Formula, Space group, System, Method, Remark, Result
MoP (molybdenum phosphide), #187, "substrate-free layer, 1.75 nm thick, parallel to the (0001) plane, 11 atomic layers, both faces P-terminated, 300 K, current along [1-100]", DFT-r2SCAN, not checked against measurements, ballistic conductance per width 11.3 G₀/nm; ballistic conductance per cross-sectional area 0.501 ×10¹⁵ S/m²; ratio to the bulk's ballistic conductance per area 0.845; ratio to the bulk's conductivity (at the same constant relaxation time) 0.524
CuAl2 (copper dialuminide), #140, "substrate-free layer, 0.75 nm thick, parallel to the (101) plane, 12 atomic layers, both faces Al-terminated and cut 0.34 Å above the next Cu layer, with 4.3 H atoms/nm² adsorbed in an ordered layer on the top face, 300 K, current along [1-1-1]", RPBE on rescaled r2SCAN geometries, not checked against measurements, ballistic conductance per width 4.91 G₀/nm; ballistic conductance per cross-sectional area 0.498 ×10¹⁵ S/m²; ratio to the bulk's ballistic conductance per area 0.513; ratio to the bulk's conductivity (at the same constant relaxation time) 0.284; ratio to the clean film's ballistic conductance (along the same crystal direction) 0.784
Mo (molybdenum), #229, "substrate-free layer, 1.42 nm thick, parallel to the (100) plane, 9 atomic layers, 300 K, current along [011]", RPBE on rescaled r2SCAN geometries, not checked against measurements, ballistic conductance per width (Fermi level shifted by -0.2 eV) 16.1 G₀/nm; ballistic conductance per width (Fermi level shifted by -0.1 eV) 16.2 G₀/nm; ballistic conductance per width (Fermi level shifted by +0.1 eV) 17.9 G₀/nm; ballistic conductance per width (Fermi level shifted by +0.2 eV) 17.2 G₀/nm
RhAl (rhodium aluminide), #221, "substrate-free layer, 1.05 nm thick, parallel to the (110) plane, 5 atomic layers, 300 K, current along [001]", PBEsol on rescaled r2SCAN geometries, not checked against measurements, ballistic conductance per width 9.14 G₀/nm; ballistic conductance per cross-sectional area 0.674 ×10¹⁵ S/m²; ratio to the bulk's ballistic conductance per area 1.40; ratio to the bulk's conductivity (at the same constant relaxation time) 1.21